{"formula": "K₂AlGaSe₄", "sg": "I-4, no. 82", "xc": "DFT-HSE06", "remark": "doubtful: it includes the strain energy of another functional's geometry", "excess enthalpy over a mechanical mixture of I-42d KGaSe₂ and I-42d KAlSe₂ [meV atom⁻¹]": 0.377}